Computed values

[HSE06] SrMg2F6 in P-31m, (11-20) surface, 10.5 Å film: EA = 1.74 eV
[WC] Fe3Ni in Pm-3n: average DOS within approximately ±0.4 eV of the Fermi level = 0.932 states/eV per atom, spin polarisation near the Fermi level = -53.56 %, maximum site-projected spin moment = 2.621 μ_B
[r²SCAN] MoPdPt6 in No. 123, V_{Mo}^{0} center, 32-atom simulation cell: average DOS within approximately ±0.4 eV of the Fermi level = 1.010 states/eV per atom
[HSE06] Pd6ScSn2 in No. 189, (10-10) surface, t_film = 19.4 Å: average DOS within approximately ±0.2 eV of the Fermi level = 0.246 states/eV per atom
[PBEsol] IrLaRhSb2 in No. 129, (100) surface, t_film = 9.1 Å: workfunction = 4.12 eV
[HSE06] BaLaTe2 in No. 194, V_{La}^{0} center, 32-atom simulation cell: average DOS within approximately ±0.4 eV of the Fermi level = 0.316 states/eV per atom
[PBEsol] Co2V2Zn in No. 127: elastic stiffness constant C33 = 304.1 GPa, elastic stiffness constant C44 = 78.72 GPa, polycrystalline Poisson's ratio ν (Hill average) = 0.353, speed of sound (longitudinal, polycrystalline) = 6.115 km/s, S-wave velocity of the polycrystalline material = 2.912 km/s, Debye temperature from elastic wave velocities = 426.1 K
[MACE-MPA-0 (machine-learned potential)] La2Rh3Ge in P63/mmc: G_H = 28.01 GPa, aggregate Young's modulus Y (VRH) = 77.85 GPa, elastic stiffness constant C11 = 176.8 GPa, elastic stiffness constant C12 = 80.50 GPa, elastic stiffness constant C13 = 90.24 GPa, elastic stiffness constant C33 = 186.1 GPa
[r²SCAN] MoN6Sc5 in No. 12, O_{N} center (site 2 of 2), 1 out of 18: unit cell dimension a = 5.441 angstrom, lattice parameter b = 9.422 angstrom, cell length c = 5.446 angstrom, average bond length at the dopant site (6 nearest neighbors) = 2.273 angstrom, change in cell volume per atom = 0.041 %
[LDA] TlSe-type GaInTe2 in No. 140, (100) surface, t_film = 12.4 Å (remark: doubtful: it includes the strain energy of another functional's geometry): surface energy σ = 0.26 J/m²
[PBEsol] beta-barium fluorozirconate, (110) surface, t_film = 6.3 Å: EA = 1.67 eV
[r²SCAN] FeMoNiPt, (100) film, ~7 Å thick, outermost Fe replaced by Cr (remark: doubtful): average DOS within approximately ±0.2 eV of the Fermi level = 0.869 states/eV per atom, spin polarisation near the Fermi level = -2.93 %, maximum site-projected spin moment = 3.603 μ_B
[PBEsol] La3O6Sc in No. 38, (010) surface, t_film = 9.3 Å: calculated direct band gap = 2.793 eV
[r²SCAN] Fe15GaGe4 in No. 123: enthalpy of formation = -0.09 eV/atom
[v2-sregTM] MgRh2PdB in P2/m, Au substituting for Pd, 1 in 6: average DOS within approximately ±0.4 eV of the Fermi level = 0.728 states/eV per atom
[r²SCAN] AgAu5 in No. 123, C_{i}^{0} center, 24-atom supercell, Ag-rich conditions: ΔE_f = 4.43 eV
[PBEsol] AuGa3Sc4 in No. 123, (110) surface, t_film = 7.1 Å: surface energy σ = 1.33 J/m²
[r2SCAN+SOC] Au7Ag2In2 in C2/m, (110) surface, 18.6 Å film: workfunction = 4.48 eV
[SevenNet-0 (machine-learned potential)] ReCr2O6 in P42/mnm, (100) surface, 9.0 Å film: surface energy σ = 1.06 J/m²
[SevenNet-0+D3(BJ) (machine-learned potential)] AuCaP in No. 194, Sb_{P} center, 1 out of 8: substitution energy = 0.59 eV
[vdW-DF3-opt2] Cs2CaF4 in I4/mmm: volume per atom = 21.2 Å³ per atom
[DD-RSH-CAM] O4SnZr in No. 51: calculated E_g = 4.83 eV
[HSE06+D3(BJ)] AsP in R-3m, sheet, 1 layer (remark: doubtful): E_vac − E_VBM = 6.08 eV
[HSE06] Mg2Pb3S3Se2 in No. 160, (11-20) surface, t_film = 8.1 Å (remark: doubtful: the cells may differ in a second way, such as a distortion that only some of them made, so their differences needn't come from the stated change): E_vac − E_VBM = 5.51 eV